Calculated properties

FePt2 (I4/mmm, tetragonal) | r2SCAN | orbital-resolved DOS at E_F for Fe 3d (eV⁻¹ per Fe atom): 0.80 | orbital-resolved DOS at E_F for Pt 5d (eV⁻¹ per Pt atom): 0.32
RbMg4Bi2Sb (P4/mmm, tetragonal) | r²SCAN + spin-orbit coupling | valence-band spin splitting: 0.00 meV | linear-in-k valence-band spin-splitting parameter: 0.00 eV Å | conduction-band spin splitting: 0.00 meV | spin-splitting coefficient α for conduction electrons: 0.00 eV Å